Simulation summary

At the PBEsol level, monoclinic Al₅InN₂P₄ (space group #6) shows a formation energy referenced to the Pm phases of In₃NP₂ and Al₃NP₂ of 21.71 meV per atom.